Crystal, System, Theory, Remark, Ru-O distance in the transition state (breaking bond) [Å], Magnitude of the transition state's imaginary frequency (rigid slab) [cm-1], Net Bader charge on the adsorbate in the transition state [e], Zero-point correction to the forward barrier [eV]
reaction Ru(hfac)2(CO)2* → Ru(hfac)(CO)2* + hfac* on Ru(0001) precovered with 5.0 O per nm², "1.59 nm² cell, hfac: hexafluoroacetylacetonate", rev-vdW-DF2, "the barrier may be too high, as the path starts above the reactants' lowest state; DFT didn't follow the whole path", 2.21, 75, -1.53, -0.07